formula & case & functional & remark & result \\
\hline
a-In-Zn-O (cation ratio In:Zn = 1:1) & O atom (neighbours Zn at 2.05 Å (which has 4 O), In at 2.11 Å (4 O), Zn at 2.14 Å (5 O), Zn at 2.14 Å (5 O); 2.36 Å from the defect) at an O vacancy with one H 4.6 Å away (charge -1; as H on metal; the missing O was bonded to 3 In and 1 Zn; the metals nearest to the vacant site are In at 1.7 Å, In at 2.3 Å, In at 2.5 Å, In at 2.5 Å and Zn at 3.5 Å) & LAK on r2SCAN geometries & such values missed their lab check; a learned potential made the glass; it may ionize in a larger cell; metals trap two of the electrons, and in HSE06 such forms are almost never as stable as charge +1 & nuclear quadrupole coupling constant C_Q of ¹⁷O -3.12 MHz; electric-field-gradient (EFG) asymmetry η 0.75 \\
a-InGaZnO$_4$ at a low density of 5.53 g/cm³ & O atom (bonded to 1 In, 1 Ga and 1 Zn; 2.83 Å from the defect) (the lower in coupling of 2 such) at an O vacancy holding two H (charge 0; as two H on metals; the missing O was bonded to 3 In and 1 Ga; nearest metals Ga at 1.9 Å, In at 2.3 Å, In at 2.4 Å, In at 2.8 Å and Zn at 3.3 Å) & r2SCAN & such values missed their lab check; a learned potential made the glass; includes a lasting rearrangement of the glass; the sign means little, as η is near 1 & nuclear quadrupole coupling constant C_Q of ¹⁷O -4.83 MHz; electric-field-gradient (EFG) asymmetry η 0.96 \\
amorphous Ga-Zn oxide (Ga:Zn = 1:2) & O atom (bonded to 1 Ga and 3 Zn at 1.89 to 2.01 Å), defect-free, quenched sample 5 & r2SCAN & such values missed their lab check; a learned potential made the glass & nuclear quadrupole coupling constant C_Q of ¹⁷O -2.29 MHz; electric-field-gradient (EFG) asymmetry η 0.73 \\
a-Ga-Zn-O (cation ratio Ga:Zn = 2:1) & O atom (bonded to 2 Ga and 1 Zn at 1.82 to 1.90 Å), defect-free, quenched sample 8 & HSE06 on r2SCAN geometries & such values missed their lab check; a learned potential made the glass & nuclear quadrupole coupling constant C_Q of ¹⁷O 5.71 MHz \\
a-In-Ga-O (cation ratio In:Ga = 1:1) & O atom (bonded to 3 In and 1 Ga; to 2 In and 1 Ga without the defect; 2.74 Å from the defect) at interstitial H (charge -1; as H on metal; nearest metals Ga at 1.5 Å, Ga at 1.7 Å, Ga at 2.9 Å, In at 3.0 Å and In at 3.3 Å) & r2SCAN & such values missed their lab check; a learned potential made the glass; usually not the lowest form at this charge & nuclear quadrupole coupling constant C_Q of ¹⁷O 2.15 MHz; electric-field-gradient (EFG) asymmetry η 0.67 \\
a-Ga$_2$O$_3$ & O atom (bonded to 3 Ga; 2.90 Å from the defect) at an O vacancy (charge +2; the missing O was bonded to 3 Ga; nearest metals Ga at 1.7 Å, Ga at 2.1 Å, Ga at 2.8 Å, Ga at 3.1 Å and Ga at 3.6 Å) & r2SCAN & such values missed their lab check; a learned potential made the glass; includes a lasting rearrangement of the glass & nuclear quadrupole coupling constant C_Q of ¹⁷O 4.39 MHz; electric-field-gradient (EFG) asymmetry η 0.53 \\
a-Ga-Zn-O (cation ratio Ga:Zn = 1:1) & O atom (bonded to 2 Ga and 1 Zn at 1.85 to 1.97 Å), defect-free, quenched sample 4 & HSE06 on r2SCAN geometries & such values missed their lab check; a learned potential made the glass & nuclear quadrupole coupling constant C_Q of ¹⁷O 4.99 MHz \\
a-In-Zn-O (cation ratio In:Zn = 1:2) & O atom (bonded to 2 In and 2 Zn; 2.77 Å from the defect) at an O vacancy holding one H (charge +1; as H on metal; the missing O was bonded to 2 In and 2 Zn; nearest metals Zn at 1.9 Å, In at 2.1 Å, In at 2.2 Å, Zn at 2.7 Å and Zn at 3.4 Å) & LAK on r2SCAN geometries & such values missed their lab check; a learned potential made the glass; includes a lasting rearrangement of the glass & nuclear quadrupole coupling constant C_Q of ¹⁷O 2.50 MHz \\
a-In-Ga-O (cation ratio In:Ga = 1:5) & O atom (bonded to 3 Ga; to 2 Ga without the defect; 3.98 Å from the defect) at interstitial H (charge +1; as a hydroxyl; nearest metals Ga at 2.5 Å, Ga at 2.6 Å, In at 2.8 Å, Ga at 2.8 Å and Ga at 2.8 Å) & LAK on r2SCAN geometries & such values missed their lab check; a learned potential made the glass; includes a lasting rearrangement of the glass & nuclear quadrupole coupling constant C_Q of ¹⁷O 4.85 MHz \\
a-In-Ga-O (cation ratio In:Ga = 2:1) & O atom (bonded to 3 In and 1 Ga; 3.25 Å from the defect) at an O vacancy holding one H (charge -1; as H on metal; the missing O was bonded to 1 In and 2 Ga; nearest metals Ga at 1.8 Å, Ga at 2.0 Å, In at 2.4 Å, Ga at 2.8 Å and In at 3.1 Å) & r2SCAN & such values missed their lab check; a learned potential made the glass; it may ionize in a larger cell; metals trap two of the electrons, and in HSE06 such forms are almost never as stable as charge +1; the sign means little, as η is near 1 & nuclear quadrupole coupling constant C_Q of ¹⁷O -1.58 MHz; electric-field-gradient (EFG) asymmetry η 0.98 \\
amorphous In-Ga-Zn-O (In:Ga:Zn = 3:2:1) & O atom (bonded to 2 In and 1 Ga; 2.63 Å from the defect) at an O vacancy (charge +2; the missing O was bonded to 4 In; nearest metals In at 2.3 Å, In at 2.4 Å, In at 2.6 Å, In at 2.7 Å and Ga at 3.3 Å) & r2SCAN & such values missed their lab check; a learned potential made the glass; the structure isn't a minimum in HSE06 & nuclear quadrupole coupling constant C_Q of ¹⁷O 5.45 MHz; electric-field-gradient (EFG) asymmetry η 0.54 \\
amorphous In-Ga-Zn oxide (In:Ga:Zn = 2:3:1) & O atom (bonded to 1 In and 2 Ga at 1.86 to 2.11 Å), defect-free, quenched sample 3 & HSE06 on r2SCAN geometries & such values missed their lab check; a learned potential made the glass & nuclear quadrupole coupling constant C_Q of ¹⁷O 6.13 MHz \\
amorphous In-Ga-Zn-O (In:Ga:Zn = 3:1:1) & O atom (neighbours Zn at 1.99 Å (which has 4 O), In at 2.15 Å (5 O), In at 2.15 Å (5 O), In at 2.17 Å (6 O); 2.56 Å from the defect) at an O vacancy (charge 0; the missing O was bonded to 4 In; nearest metals In at 1.8 Å, In at 2.1 Å, In at 2.4 Å, In at 2.6 Å and In at 3.8 Å) & LAK on r2SCAN geometries & such values missed their lab check; a learned potential made the glass & nuclear quadrupole coupling constant C_Q of ¹⁷O 2.52 MHz; electric-field-gradient (EFG) asymmetry η 0.37 \\
amorphous In-Ga-Zn-O (In:Ga:Zn = 3:1:2) & O atom (bonded to 4 In; 2.68 Å from the defect) at an O vacancy (charge +2; the missing O was bonded to 2 In, 1 Ga and 1 Zn; nearest metals In at 2.0 Å, Ga at 2.1 Å, In at 2.6 Å, Zn at 2.8 Å and Zn at 3.2 Å) & LAK on r2SCAN geometries & such values missed their lab check; a learned potential made the glass; includes a lasting rearrangement of the glass & nuclear quadrupole coupling constant C_Q of ¹⁷O 3.82 MHz \\
amorphous In-Ga-Zn-O (In:Ga:Zn = 1:1:4) & O atom (bonded to 1 Ga and 3 Zn; 2.84 Å from the defect) at an O vacancy with one H 2.1 Å away (charge -1; as H on metal; the missing O was bonded to 1 Ga and 2 Zn; the metals nearest to the vacant site are Ga at 1.5 Å, Zn at 1.6 Å, Zn at 1.9 Å, Ga at 3.3 Å and Zn at 3.4 Å) & r2SCAN & such values missed their lab check; a learned potential made the glass; it may ionize in a larger cell; metals trap two of the electrons, and in HSE06 such forms are almost never as stable as charge +1 & nuclear quadrupole coupling constant C_Q of ¹⁷O 1.82 MHz; electric-field-gradient (EFG) asymmetry η 0.27 \\
amorphous In-Ga oxide (In:Ga = 1:2) & O atom (bonded to 2 In and 1 Ga; 3.46 Å from the defect) at interstitial H (charge -1; as a hydroxyl; nearest metals Ga at 2.4 Å, Ga at 2.6 Å, In at 2.6 Å, Ga at 2.7 Å and In at 3.0 Å) & HSE06 on r2SCAN geometries & such values missed their lab check; a learned potential made the glass; metals trap two of the electrons, and in HSE06 such forms are almost never as stable as charge +1 & nuclear quadrupole coupling constant C_Q of ¹⁷O 4.80 MHz \\